Ge(PO4)F [Pnma] was studied in r2SCAN, where its energy spacing of the two uppermost valence bands equals 0.00 eV. CuZn3 [P63/mmc] was studied in r2SCAN, where its reflectance at 450 nm equals 67 %, its reflectance at 550 nm equals 59 %, its reflectance at 633 nm equals 39 % and its reflectance at 650 nm equals 33 %. Ag2SrGeSe2S2 [C2, #5] was studied in r2SCAN, where its 44 component of the elastic stiffness tensor in Voigt notation equals 16.3 GPa, its 55 component of the elastic stiffness tensor in Voigt notation equals 19.7 GPa, its 66 component of the elastic stiffness tensor in Voigt notation equals 18.5 GPa, its 15 component of the elastic stiffness tensor in Voigt notation equals -12.6 GPa, its 25 component of the elastic stiffness tensor in Voigt notation equals -5.0 GPa and its 35 component of the elastic stiffness tensor in Voigt notation equals -11.9 GPa. Au3Rb6IBr2 [C2/m, #12] was studied in r2SCAN+rVV10, where its number of electrons in occupied 4p states per Br atom equals 5.8 and its centre of gravity of the occupied Br 4p states with respect to the top of the valence band equals -1.47 eV. C7H14ClN10NdO6 [P-1, #2] was studied in r2SCAN+rVV10, where its number of electrons in occupied 5d states per Nd atom equals 1.2, its centre of gravity of the occupied Nd 5d states with respect to the top of the valence band equals -3.86 eV, its number of electrons in occupied 2p states per C atom equals 2.3, its centre of gravity of the occupied C 2p states with respect to the top of the valence band equals -5.89 eV, its number of electrons in occupied 2p states per O atom equals 4.7 and its centre of gravity of the occupied O 2p states with respect to the top of the valence band equals -3.64 eV. Within r2SCAN, Pt3Ca2Si [P63/mmc, #194] is found to have a number of electrons in occupied 5d states per Pt atom of 9.1, a normalized first moment of the occupied Pt 5d projected density of states about E_F of -3.54 eV, a number of electrons in occupied 3p states per Si atom of 3.1 and a normalized first moment of the occupied Si 3p projected density of states about E_F of -3.81 eV. Within r2SCAN, PdFeHf2Sb2 [I-42d, #122] is found to have a m_n* parallel to the (001) plane of 0.99 mₑ and a conduction-band effective mass along c of 1.4 mₑ. Ta2GaB [P63/mmc] was studied in r2SCAN, where its elastic shear modulus equals 119 GPa, its Young's modulus equals 295 GPa, its ν equals 0.24, its D_calc equals 12.4 g/cm³, its inverse volume compressibility equals 187 GPa and its universal anisotropic index equals 0.23. Within r2SCAN+rVV10, MgLaTe2 [Amm2, #38] is found to have a normalized first moment of the occupied Te 5p projected density of states about E_F of -3.27 eV. Within r2SCAN, Ga8Ni3Y3 [C2/m, #12] is found to have an imaginary part of the dielectric constant due to interband transitions at 0.5 eV of 58, an imaginary part of the dielectric constant due to interband transitions at 0.75 eV of 44, an imaginary part of the dielectric constant due to interband transitions at 1 eV of 39, an imaginary part of the dielectric constant due to interband transitions at 1.25 eV of 38, an imaginary part of the dielectric constant due to interband transitions at 1.5 eV of 32 and an imaginary part of the dielectric constant due to interband transitions at 2 eV of 22. Within HSE06, TaTlCl6 [C2/c, #15] is found to have a computed minimum direct band gap of 3.81 eV, a computed fundamental gap including spin–orbit effects of 3.73 eV and a computed SOC-corrected minimum direct gap of 3.73 eV. Within r2SCAN, PtIr4 [I4/m, #87] is found to have a 16 component of the elastic stiffness tensor in Voigt notation of -33.2 GPa.